First-principles data

| Compound | Symmetry | Theory | Result |
|---|---|---|---|
| ScVSi | P4/nmm | DFT (r2SCAN) | reflectance at 450 nm 56 %; reflectance at 550 nm 52 %; reflectance at 633 nm 52 %; reflectance at 650 nm 52 % |
| monoclinic Fe₂ZrF₈ | C2/m | r2SCAN+U shifted to the HSE06 gap | n at 589 nm along the indicatrix axis 7° from the crystallographic c axis 1.54; 589 nm index of refraction with vibration direction approximately normal to (100) 1.57; b-axis refractive index at 589 nm 1.58 |
| orthorhombic Ca₅Te₄S | Immm | r2SCAN+rVV10 | valence-band separation Ev1 − Ev2 0.13 eV |
| tetragonal RbF₂ | I4/mmm | DFT (r2SCAN) | EFG Vzz (Rb) 0.75 ×10²¹ V/m²; ηQ(Rb) 0.00; Rb quadrupolar coupling magnitude 2.41 MHz; position of the highest-frequency peak in the rubidium NQR spectrum 1.21 MHz; EFG Vzz (F) 25.4 ×10²¹ V/m²; ηQ(F) 0.00 |
| BiSbBr6 | C2 | r2SCAN shifted to the HSE06 gap+SOC | calculated absorption onset relative to the band gap 0.03 eV; direct absorption edge (α = 10 μm⁻¹) 2.79 eV; α at 589 nm (direct transitions only) 0.00 per μm; theoretical maximum power conversion efficiency of a 0.5 μm thick solar cell from direct absorption 13.8 % |
| Ba4HgIn | P4/mmm | DFT (r2SCAN) | ħω_p (intraband, unscreened) 2.71 eV; smallest principal value of unscreened ħω_p 1.34 eV; lowest plasmon frequency 6.32 eV; −Re(ε)/Im(ε) at a wavelength of 633 nm 0.58; opaque-surface solar absorptance α_sol 44 %; visible transmittance T_vis at a film thickness of 10 nm 48 % |
| monoclinic Mg₃In₂Ga₂ | C2/m | DFT (r2SCAN) | ρλ figure of merit along the worst transport axis 17.9 ×10⁻¹⁶ Ω m² |
| LiMnH4P4O14 | P-1 | hybrid DFT (HSE06) | calculated min. direct gap 3.98 eV |